| Compound | Case | Functional | Remark | Result |
|---|---|---|---|---|
| amorphous oxide of Ga and Zn in the atomic ratio 1:1 | Zn atom (bonded to 4 O at 1.93 to 2.14 Å), defect-free, quenched sample 7 | r2SCAN | such values missed their lab check; a learned potential made the glass | ⁶⁷Zn NMR quadrupolar coupling parameter C_Q 28.0 MHz; EFG asymmetry parameter η 0.19 |
| amorphous oxide of In and Zn in the atomic ratio 1:2 | Zn atom (bonded to 4 O; 2.37 Å from the defect) at interstitial H (charge -1; as H on metal; nearest metals Zn at 1.6 Å, In at 1.8 Å, Zn at 2.4 Å, Zn at 2.9 Å and Zn at 3.1 Å) | r2SCAN | such values missed their lab check; a learned potential made the glass; usually not the lowest form at this charge | ⁶⁷Zn NMR quadrupolar coupling parameter C_Q 16.4 MHz; EFG asymmetry parameter η 0.45 |
| amorphous oxide of In and Zn in the atomic ratio 1:5 | Zn atom (bonded to 4 O; 1.85 Å from the defect) at an O vacancy (charge +2; the missing O was bonded to 4 Zn; nearest metals Zn at 1.9 Å, Zn at 1.9 Å, Zn at 2.1 Å, Zn at 2.3 Å and Zn at 3.4 Å) | LAK on r2SCAN geometries | such values missed their lab check; a learned potential made the glass; includes a lasting rearrangement of the glass | ⁶⁷Zn NMR quadrupolar coupling parameter C_Q 16.8 MHz |
| amorphous Ga-Zn oxide (Ga:Zn = 1:5) | Zn atom (bonded to 4 O; 3.54 Å from the defect) at interstitial H (charge -1; as H on metal; nearest metals Zn at 1.7 Å, Zn at 1.7 Å, Zn at 2.2 Å, Zn at 2.8 Å and Zn at 3.4 Å) | r2SCAN | such values missed their lab check; a learned potential made the glass; usually not the lowest form at this charge | ⁶⁷Zn NMR quadrupolar coupling parameter C_Q 16.3 MHz; EFG asymmetry parameter η 0.47 |